First-principles data

ωB97M-V/SMD//B3LYP-D4 run on breaking of the Mo-O bond in a cluster model of MoO3, MoO2(OH)-OMoO2OH, by aqueous H2O2 along a pathway that preserves the latter's O-O bond, 3 further explicit waters, etchant at 1 mol/L, a path on which the metal first binds the new group (remark: this method missed its lab check; no saddle was found, so a constrained structure stands in for it; includes the metal's uptake of water; the metal may hold too few waters; forms with a further bridge, which can be much lower, were left out) finished: electronic energy ΔE of the first TS (formation of the molybdenum-oxygen bond) with the isolated reactants as zero = -42.3 kJ/mol
ωB97M-V/SMD//B3LYP-D4 run on the aqueous cleavage of the Si-Ge bond of SiH2(GeH3)-GeH3 (a cluster model of SiGe) by F⁻ with NH4⁺, 3 further explicit waters, etchant at 1 mol/L, its parts already together, direct path with no adduct (remark: this method missed its lab check; no saddle was found, so a constrained structure stands in for it) finished: electronic energy of the first transition state relative to the separated reactants (Si-F forms and Si-Ge breaks) = 48.9 kJ/mol, ΔE_el(TS2, Si–O formation) vs. separated reactants = 23.0 kJ/mol
ωB97M-V/SMD//B3LYP-D4 run on aqueous-phase scission of the silicon–oxygen bond in SiF3-OSi(OSiH3)3 (a molecular model for SiO2) by the OH⁻ ion, 3 further explicit waters, etchant at 1 mol/L, associative path (remark: this method missed its lab check; no saddle was found, so a constrained structure stands in for it) finished: TS1 electronic energy relative to infinitely separated reactants (Si-O bond forming, H transferring) = -33.8 kJ/mol
ωB97M-V/SMD//B3LYP-D4 run on breaking of the Si–O bond by aqueous HF in a SiF3-OSi(NH2)3 cluster representing silicon oxynitride, 3 further explicit waters, etchant at 1 mol/L, associative path (remark: this method missed its lab check; no saddle was found, so a constrained structure stands in for it) finished: electronic energy ΔE of the first TS (formation of the silicon-oxygen bond) with the isolated reactants as zero = -50.9 kJ/mol
ωB97M-V/SMD//B3LYP-D4 run on H2O2-induced oxidation in water of the Ge–Si linkage in a GeF3–SiH3 cluster representing SiGe, 3 further explicit waters, etchant at 1 mol/L, multistep oxidation (remark: this method missed its lab check; no saddle was found, so a constrained structure stands in for it) finished: electronic energy of the first transition state relative to the separated reactants (Si-O forms, Ge-Si breaks and 2 H transfers) = -18.3 kJ/mol
ωB97M-V/SMD//B3LYP-D4 run on hydrolytic cleavage of the Ge–O bond in a GeF3-OSiH3 cluster representing the oxide of SiGe in water, 3 further explicit waters, in pure water, associative path (remark: this method missed its lab check; no saddle was found, so a constrained structure stands in for it) finished: electronic energy ΔE of the first TS (formation of the germanium-oxygen bond) with the isolated reactants as zero = -20.5 kJ/mol
ωB97M-V/SMD//B3LYP-D4 run on wet-etch step in which aqueous F⁻ breaks the Si-Cl bond of Si(SiH3)3-Cl (a model cluster for silicon previously etched with a halogen), 3 further explicit waters, etchant at 1 mol/L, associative path (remark: this method missed its lab check; no saddle was found, so a constrained structure stands in for it) finished: electronic energy ΔE of the first TS (formation of the silicon-fluorine bond) with the isolated reactants as zero = -31.0 kJ/mol, relative electronic energy of TS2 (Si-Cl scission, separated reactants as zero) = -38.7 kJ/mol
ωB97M-V/SMD//B3LYP-D4 run on aqueous Si–N hydrolysis of the SiF3-N(SiH3)2 cluster model of SiN_x with water as the attacking species, 3 further explicit waters, in pure water, associative path (remark: this method missed its lab check; no saddle was found, so a constrained structure stands in for it) finished: TS1 electronic energy relative to infinitely separated reactants (Si-O bond forming, H transferring) = -10.2 kJ/mol
ωB97M-V/SMD//B3LYP-D4 run on Si–C bond cleavage in the SiC or SiCO cluster model SiF3-CH2SiH3 by F⁻ in aqueous solution, 3 further explicit waters, etchant at 1 mol/L, associative path (remark: this method missed its lab check; no saddle was found, so a constrained structure stands in for it) finished: electronic energy ΔE of the first TS (formation of the silicon-fluorine bond) with the isolated reactants as zero = -24.8 kJ/mol
ωB97M-V/SMD//B3LYP-D4 run on aqueous-phase Si–O bond cleavage by H2O, aided by H3PO4, in the SiO_xN_y model cluster Si(NH2)2(OH)-OSiH3, 3 further explicit waters, etchant at 1 mol/L, associative path (remark: this method missed its lab check; the vibrations don't confirm a saddle) finished: TS1 electronic energy relative to infinitely separated reactants (Si-O bond forming, H transferring) = -71.3 kJ/mol
ωB97M-V/SMD//B3LYP-D4 run on aqueous-phase scission of the germanium–silicon bond in GeHF2-SiH3 (a molecular model for SiGe) by the HF2⁻ ion, 3 further explicit waters, etchant at 1 mol/L, associative path (remark: this method missed its lab check; no saddle was found, so a constrained structure stands in for it) finished: TS1 electronic energy relative to infinitely separated reactants (Ge-F bond forming, H transferring) = -28.3 kJ/mol
ωB97M-V/SMD//B3LYP-D4 run on HF-induced Nb–N bond rupture in the oxidized niobium nitride surface model NbO(OH)2-NHNbO(OH)2 under aqueous conditions, 3 further explicit waters, etchant at 1 mol/L, a path on which the metal first binds the new group (remark: this method missed its lab check; the vibrations don't confirm a saddle; includes the metal's uptake of water; the metal may hold too few waters; forms with a further bridge, which can be much lower, were left out) finished: TS1 electronic energy relative to infinitely separated reactants (Nb-F bond forming, H transferring) = -118.2 kJ/mol
ωB97M-V/SMD//B3LYP-D4 run on the aqueous oxidation of the Si-C bond of SiF3-CH3 (a cluster model of a low-k organosilicate) by HO2⁻, 3 further explicit waters, etchant at 1 mol/L, multistep oxidation (remark: this method missed its lab check; no saddle was found, so a constrained structure stands in for it; a structure keeps a stray imaginary mode) finished: electronic energy ΔE of the first TS (formation of the silicon-oxygen bond) with the isolated reactants as zero = -19.3 kJ/mol
ωB97M-V/SMD//B3LYP-D4 run on HBr-induced Ti–N bond rupture in the oxidized titanium nitride surface model Ti(OH)3-NHTi(OH)3 under aqueous conditions, 3 further explicit waters, etchant at 1 mol/L, its parts already together, a path on which the metal first binds the new group (remark: this method missed its lab check; the vibrations don't confirm a saddle; includes the metal's uptake of water; the metal may hold too few waters; forms with a further bridge, which can be much lower, were left out) finished: electronic energy ΔE of the first TS (formation of the titanium-bromine bond) with the isolated reactants as zero = -96.0 kJ/mol
ωB97M-V/SMD//B3LYP-D4 run on the aqueous cleavage of the Ge-H bond of Ge(GeH3)2(OH)-H (a cluster model of germanium) by HF2⁻, 3 further explicit waters, etchant at 1 mol/L, associative path (remark: this method missed its lab check; no saddle was found, so a constrained structure stands in for it) finished: electronic energy ΔE of the first TS (formation of the germanium-fluorine bond) with the isolated reactants as zero = 0.4 kJ/mol
ωB97M-V/SMD//B3LYP-D4 run on Si–Si bond oxidation in Si(OH)3-SiH2OH (Si cluster model) by aqueous HO2⁻, 3 further explicit waters, etchant at 1 mol/L, multistep oxidation (remark: this method missed its lab check; no saddle was found, so a constrained structure stands in for it) finished: electronic energy ΔE of the first TS (formation of the silicon-oxygen bond) with the isolated reactants as zero = -52.6 kJ/mol
ωB97M-V/SMD//B3LYP-D4 run on Ge–H bond cleavage in GeF3-H by F⁻ in aqueous solution, 3 further explicit waters, etchant at 1 mol/L, associative path (remark: this method missed its lab check; no saddle was found, so a constrained structure stands in for it) finished: TS1 electronic energy relative to infinitely separated reactants (Ge-O bond forming, H transferring) = -9.8 kJ/mol
ωB97M-V/SMD//B3LYP-D4 run on Cl2-induced oxidation in water of the Ga–P linkage in a Ga(OH)2(H2O)–PH2 cluster representing GaP, 3 further explicit waters, etchant at 1 mol/L, multistep oxidation (remark: this method missed its lab check; no saddle was found, so a constrained structure stands in for it; includes the metal's uptake of water; the metal may hold too few waters) finished: electronic energy of the first transition state relative to the separated reactants (P-Cl forms and Cl-Cl breaks) = -53.1 kJ/mol, ΔE_el(TS2, P–Cl formation) vs. separated reactants = -274.3 kJ/mol
ωB97M-V/SMD//B3LYP-D4 run on Ge–O bond cleavage by aqueous F⁻ in GeF3-OSiH3 (a cluster model of SiGe oxide), 3 further explicit waters, etchant at 1 mol/L, associative path (remark: this method missed its lab check; no saddle was found, so a constrained structure stands in for it) finished: TS1 electronic energy relative to infinitely separated reactants (Ge-O bond forming, H transferring) = -25.9 kJ/mol
ωB97M-V/SMD//B3LYP-D4 run on hydrolytic cleavage of the germanium–oxygen bond of the GeO2 model compound GeCl3-OGeH3 by H2O in an aqueous medium, 3 further explicit waters, in pure water, associative path (remark: this method missed its lab check; the vibrations don't confirm a saddle) finished: electronic energy ΔE of the first TS (formation of the germanium-oxygen bond) with the isolated reactants as zero = -16.0 kJ/mol, ΔE_elec of TS4 (Ge–O cleavage) vs. separated reactants = -16.8 kJ/mol
ωB97M-V/SMD//B3LYP-D4 run on Si–Br bond cleavage in SiH3-Br by F⁻ in aqueous solution, 3 further explicit waters, etchant at 1 mol/L, associative path (remark: this method missed its lab check; no saddle was found, so a constrained structure stands in for it) finished: electronic energy ΔE of the first TS (formation of the silicon-fluorine bond) with the isolated reactants as zero = -18.5 kJ/mol, relative electronic energy of TS2 (Si-Br scission, separated reactants as zero) = -71.3 kJ/mol
ωB97M-V/SMD//B3LYP-D4 run on aqueous cleavage of the Ge-Ge bond of GeH2(GeH3)-GeH3 (a cluster model of germanium) by water (helped by ethylenediamine), 3 further explicit waters, etchant at 1 mol/L, direct path with no adduct (remark: this method missed its lab check; no saddle was found, so a constrained structure stands in for it) finished: electronic energy of the first transition state relative to the separated reactants (Ge-O forms, Ge-Ge breaks and 2 H transfers) = 60.9 kJ/mol
ωB97M-V/SMD//B3LYP-D4 run on OH⁻ attack on SiH(GeH3)F–H (molecular model of SiGe) in water with rupture of the Si–H bond, 3 further explicit waters, etchant at 1 mol/L, associative path (remark: this method missed its lab check; no saddle was found, so a constrained structure stands in for it) finished: TS1 electronic energy relative to infinitely separated reactants (Si-O bond forming, H transferring) = -23.9 kJ/mol, relative electronic energy of TS2 (Si-H scission, separated reactants as zero) = -27.1 kJ/mol
ωB97M-V/SMD//B3LYP-D4 run on wet chemical oxidation of the Ge-Si bond in SiGe (cluster model Ge(SiH3)(OH)2-SiH3) by HO2⁻ in water, 3 further explicit waters, etchant at 1 mol/L, multistep oxidation (remark: this method missed its lab check; no saddle was found, so a constrained structure stands in for it) finished: electronic energy ΔE of the first TS (formation of the germanium-oxygen bond) with the isolated reactants as zero = -40.1 kJ/mol